Calculated properties

r2SCAN predicts that B at the fcc Au Σ5 (210)[001] symmetric tilt GB (1 solute atom per 0.76 nm²) (remark: not checked against measurements) has a solute segregation energy at the fracture surface, lowest-energy site of both surfaces, relative to an interstitial site in bulk Au (negative means attraction to the surface) of -0.90 eV.